Computed values

At the DFT-HSE06 level, a (110)-oriented Hf2FeIn surface (space group P4/mmm, #123) (8.6 Å thin film) shows a computed electronic band gap of 0.0 eV.